Simulation summary

| formula | system | functional | remark | result |
|---|---|---|---|---|
| Si–O bond cleavage by NH3 in the low-k organosilicate cluster model Si(CH3)(OH)2-OSiH3 in aqueous solution | associative attack at 1 molar etchant, with 3 more water molecules included explicitly | ωB97M-V/SMD//B3LYP-D4 | this method missed its lab check | largest free energy barrier at 25 °C measured from the reactants or any preceding minimum 112.1 kJ/mol; log10 of the reaction rate per bond in 1/s from the Eyring equation at 25 °C with 1 M etchant -6.9; common logarithm of the per-bond second-order rate constant k_2 in L mol⁻¹ s⁻¹ (Eyring theory, 25 °C, infinite dilution) -6.9 |
| the aqueous cleavage of the Si-O bond of Si(OH)2-O in the ring Si(OH)2O(SiH2O)4 (a cluster model of SiO2) by water (helped by H3PO4) | 3 further explicit waters, etchant at 1 mol/L, associative path | PBE0-D3(BJ)/SMD//B3LYP-D4 | this method missed its lab check | largest free energy barrier at 25 °C measured from the reactants or any preceding minimum 86.9 kJ/mol; log10 of the reaction rate per bond in 1/s from the Eyring equation at 25 °C with 1 M etchant -2.4 |
| cleavage of the Si–O bond in the borosilicate glass model cluster SiF3–OB(OH)2 by aqueous HF in the presence of H3O⁺ | with 3 extra waters treated explicitly, 1 mol L⁻¹ preassembled etchant, via an associative path other than the lowest path identified | r2SCAN-D4/SMD//B3LYP-D4 | this method missed its lab check | largest free energy barrier at 25 °C measured from the reactants or any preceding minimum 42.2 kJ/mol |
| acid attack by aqueous H3O⁺ on the silicon nitride model cluster Si(NHSiH3)2(NH2)-NH2 with hydrolysis of its Si–N bond | 3 additional explicit water molecules, 1 M etchant, associative pathway, not the lowest path found | ωB97M-V/C-PCM//B3LYP-D4 | this method missed its lab check; ωB97M-V's Si-N barriers are far below those from measured etch rates | largest free energy barrier at 25 °C measured from the reactants or any preceding minimum 20.9 kJ/mol |
| aqueous cleavage of the Si-Si bond of SiH-Si at a corner of a ten-atom cage cut from silicon and capped with H, as on a (111) face (a cluster model of silicon) by HF | associative attack at 1 molar etchant, with 3 more water molecules included explicitly | PBE0-D3(BJ)/SMD//B3LYP-D4 | this method missed its lab check | largest free energy barrier at 25 °C measured from the reactants or any preceding minimum 133.2 kJ/mol; log10 of the reaction rate per bond in 1/s from the Eyring equation at 25 °C with 1 M etchant -10.5 |
| Si–O bond cleavage in Si(CH3)3-OSi(OH)3 (silylated oxide or low-k film cluster model) by OH⁻ in aqueous solution | associative attack at 1 molar etchant, with 3 more water molecules included explicitly | PBE0-D3(BJ)/SMD//B3LYP-D4 | this method missed its lab check | largest free energy barrier at 25 °C measured from the reactants or any preceding minimum 90.9 kJ/mol; log10 of the reaction rate per bond in 1/s from the Eyring equation at 25 °C with 1 M etchant -3.1 |
| the aqueous cleavage of the Si-O bond of Si(OH)3-OSi(OH)3 (a cluster model of SiO2) by OH⁻ | 1 further explicit water, etchant at 1 mol/L, associative path | DLPNO-CCSD(T)/CBS//B3LYP-D4 plus ωB97M-V/SMD solvation | this method missed its lab check; with so few waters the separated reactants lie too high, so the etchant seems too reactive | largest free energy barrier at 25 °C measured from the reactants or any preceding minimum 55.0 kJ/mol; log10 of the reaction rate per bond in 1/s from the Eyring equation at 25 °C with 1 M etchant 3.2 |
| aqueous cleavage of the Hf-N bond of Hf(NH2)3-NHHf(NH2)3 (a cluster model of a nitrogen-rich nitride of Hf) by water | hydrolyzed in pure water, 3 more waters included explicitly | ωB97M-V/C-PCM//B3LYP-D4 | this method missed its lab check; the metal has fewer neighbors than in many solids, so may react far more easily than its film; the metal may hold too few waters; ωB97M-V's barriers on metals are below measured ones; forms with a further bridge, which can be much lower, were left out | largest free energy barrier at 25 °C measured from the reactants or any preceding minimum 64.3 kJ/mol; log₁₀(k_TST/s⁻¹) per bond (pure H₂O, 25 °C) 1.5 |
| Si(OH)3–OSi(OH)3 + H2O (aqueous Si–O cleavage, SiO2 cluster model) | pure water, 3 explicit water molecules added, via the associative pathway | ωB97M-V/C-PCM//B3LYP-D4 | this method missed its lab check | largest free energy barrier at 25 °C measured from the reactants or any preceding minimum 86.3 kJ/mol; log₁₀(k_TST/s⁻¹) per bond (pure H₂O, 25 °C) -2.3 |
| breaking of the B–O bond in the [B(OH)3-OSiH3]⁻ cluster model of borosilicate glass by aqueous OH⁻ | dissociative mechanism, 3 additional explicit waters, etchant concentration 1 mol/L | r2SCAN-D4/SMD//B3LYP-D4 | this method missed its lab check; continuum solvation is poor at so high a charge | largest free energy barrier at 25 °C measured from the reactants or any preceding minimum 49.9 kJ/mol; log10 of the reaction rate per bond in 1/s from the Eyring equation at 25 °C with 1 M etchant 4.1 |
| the aqueous cleavage of the Si-O bond of Si(OSiH3)(OH)2-OSiH3 (a cluster model of SiO2) by HF with acetic acid | 3 further explicit waters, etchant at 1 mol/L, its parts already together, associative path | PBE0-D3(BJ)/SMD//B3LYP-D4 | this method missed its lab check | largest free energy barrier at 25 °C measured from the reactants or any preceding minimum 56.5 kJ/mol; log10 of the Eyring rate constant per bond (s⁻¹) at 25 °C and 1 M preassociated etchant 2.9 |
| the aqueous cleavage of the Ge-Ge bond of GeH2(OH)-GeH3 (a cluster model of germanium) by F⁻ | 3 further explicit waters, etchant at 1 mol/L, a second alternative to the lowest path found, associative path | ωB97M-V/SMD//B3LYP-D4 | this method missed its lab check; rough, as a constrained structure stands in for a saddle; ωB97M-V's barriers for Ge and SiGe are far above those from measured etch rates | largest free energy barrier at 25 °C measured from the reactants or any preceding minimum 127.3 kJ/mol |
| H3O⁺-assisted hydrolysis of Si(NH2)3–N(CH3)2 (a cluster mimicking SiCN) at the Si–N bond in water | associative attack at 1 molar etchant, with 3 more water molecules included explicitly | ωB97M-V/SMD//B3LYP-D4 | this method missed its lab check; probably overstates the barrier, as another protonated group would leave first; ωB97M-V's Si-N barriers are far below those from measured etch rates | largest free energy barrier at 25 °C measured from the reactants or any preceding minimum 37.2 kJ/mol; log10 of the reaction rate per bond in 1/s from the Eyring equation at 25 °C with 1 M etchant 6.3 |
| water attack on BF2–OSi(OH)3 with B–O bond rupture in the aqueous phase (molecular model of borosilicate glass) | pure water, 3 explicit water molecules added, via the associative pathway | r2SCAN-D4/SMD//B3LYP-D4 | this method missed its lab check | largest free energy barrier at 25 °C measured from the reactants or any preceding minimum 45.6 kJ/mol; log₁₀(k_TST/s⁻¹) per bond (pure H₂O, 25 °C) 4.8 |
| Ga–O bond cleavage in Ga(OH)2(H2O)-OGa(OH)2(H2O) (a cluster model of Ga2O3) by HF together with H3O⁺ in aqueous solution | 3 extra explicit H2O, [preassociated etchant] = 1 M, via initial coordination of the entering group to the metal | ωB97M-V/SMD//B3LYP-D4 | this method missed its lab check; the metal has fewer neighbors than in many solids, so may react far more easily than its film; the metal may hold too few waters; ωB97M-V's barriers on metals are below measured ones; forms with a further bridge, which can be much lower, were left out | largest free energy barrier at 25 °C measured from the reactants or any preceding minimum 51.1 kJ/mol; log10 of the Eyring rate constant per bond (s⁻¹) at 25 °C and 1 M preassociated etchant 3.8 |
| aqueous SiF3-H + F⁻ reaction (Si–H scission) | associative attack at 1 molar etchant, with 3 more water molecules included explicitly | ωB97M-V/C-PCM//B3LYP-D4 | this method missed its lab check | largest free energy barrier at 25 °C measured from the reactants or any preceding minimum 76.9 kJ/mol; log10 of the reaction rate per bond in 1/s from the Eyring equation at 25 °C with 1 M etchant -0.7 |